First-principles data

crystal  symmetry  case  method  remark  result
orthorhombic TaIrSi  Pnma  Hf substituting for Ta (Hf_Ta), Hf doping level: 12.5%  r²SCAN  -  lattice parameter a 6.408 angstrom; b-axis length 3.799 angstrom; unit cell dimension c 7.287 angstrom; ⟨d⟩ from the doped site to its 15 NNs 2.971 angstrom; relative change in volume per atom 0.786 %
Sn4S5SeTe2  Pm  As substituting for S (site 5 of 5), 1 in 10  r²SCAN+SOC  -  electronic density of states near the Fermi level (within about 0.4 eV) 0.195 states/eV per atom
monoclinic ZnC2O4 (zinc(II) oxalate)  P21/c  Ga substituting for Zn (Ga_Zn), 1 in every 6 substituted  DSH  -  calculated largest energy gap near the Fermi level 4.989 eV; calculated occupied-unoccupied gap 0.000 eV; net spin magnetization integrated over the cell 1 μ_B; largest local magnetic moment (spin contribution) 0.096 μ_B
LaScPd5PtSi  Cm  -  N12  -  electronic density of states near the Fermi level (within about 0.4 eV) 0.419 states/eV per atom
rhombohedral Sr4HgPb2(11-20)  R-3m  slab thickness = 8.5 Å  GGA-PBEsol  -  electron affinity 3.02 eV
La2Sc2BiSb  I4mm  -  r²SCAN+D3(BJ)  -  average volume per atom 28.9 Å^3/atom
rhombohedral ZnBi2MnO6  R3  neutral Bi vacancy defect (Vac_Bi) (site 2 of 2), 30-site supercell, all Δμ = 0 relative to the elemental phases  r²SCAN  -  defect formation enthalpy ΔHf 5.71 eV
Pt3NiO8  -  2D form  AM05  -  IP 7.22 eV
monoclinic TlInF3(010)  C2/m  slab thickness = 6.5 Å  HSE06  -  IP 5.79 eV
orthorhombic CaInCl3  Cmcm  neutral Cl vacancy defect (Vac_Cl) (site 2 of 2), 30-site supercell, all Δμ = 0 relative to the elemental phases  LDA  doubtful: it includes the strain energy of another functional's geometry  defect formation enthalpy ΔHf 4.64 eV
hexagonal Sc3NiAl5  P-62m  -  SevenNet-l3i5 (machine-learned potential)  -  K0 87 GPa
trigonal TaCrGaC  P-3m1  Ge substituting for C (Ge_C) (next to 6 Cr), 1 in every 8 substituted  HSE06  doubtful: the cells may be in different spin or electronic states, so their differences needn't come from the stated change  ΔE_sub -4.33 eV
Ba2IrGaN  P4/mmm  Sr substituting for Ba, 1 in 12  r²SCAN  -  lattice parameter a 5.838 angstrom; unit cell dimension c 3.748 angstrom; ⟨d⟩ from the doped site to its 2 NNs 2.825 angstrom; relative change in volume per atom -1.076 %
trigonal Fe2N (diiron nitride)  P-31m  Al substituting for Fe (Al_Fe), Al doping level: 5.56%  GGA-PBEsol  -  lattice parameter a 4.658 angstrom; unit cell dimension c 4.319 angstrom; ⟨d⟩ from the doped site to its 3 NNs 1.982 angstrom; relative change in volume per atom 0.258 %
rhombohedral K2B2ZrO6  R-3m  Ca substituting for K (Ca_K), 1 in every 8 substituted  r²SCAN+D3(BJ)-ATM  -  ΔE_sub 0.60 eV
monoclinic InAl4PAs4(010)  Cm  slab thickness = 8.1 Å  rMS-RPBEl  -  electron affinity 3.96 eV